Calculated properties

compound & case & method & Wiberg bond order from Zr to the ligand's O on N & Zr–ligand carbonyl O Wiberg bond index & zirconium–hydroxo Wiberg bond order (WBO) & smallest WBI between Zr and a coordinated water molecule & largest Wiberg index between zirconium and any aqua ligand \\
\hline
aqueous-phase [Zr(C2H4NO2)(OH)(H2O)4]2+ & pentagonal bipyramidal, singlet, ligand bound by 1 O on N and 1 carbonyl O, protonated at amide N; ligand, in any protonation state: acetohydroxamate & ωB97M-V/SMD//B3LYP-D4 with no outer waters & 0.63 & 0.50 & 1.05 & 0.33 & 0.38 \\